Within r²SCAN+rVV10, Cs4Ce3USe8 in R-3m is found to have a magnitude of the spin contribution to the cerium magnetic moment in the presence of SOC of 1.03 μ_B, a magnitude of the spin contribution to the uranium magnetic moment in the presence of SOC of 2.51 μ_B and a total spin moment (SOC included) of 5.86 μB per formula unit.
TlMnSbSe3 in P21/m was studied in r²SCAN+rVV10, where its magnitude of the spin contribution to the manganese magnetic moment in the presence of SOC equals 4.13 μ_B.
Within DFT-r2SCAN, Cm2AuP2O in C2/m is found to have an absolute local spin moment on curium including SOC of 6.18 μ_B.
Am2ZrTiO6 in I4/m was studied in r²SCAN+U, where its magnitude of the spin contribution to the americium magnetic moment in the presence of SOC equals 5.95 μ_B, its magnitude of the spin contribution to the titanium magnetic moment in the presence of SOC equals 0.33 μ_B and its total spin moment (SOC included) equals 13.71 μB per formula unit.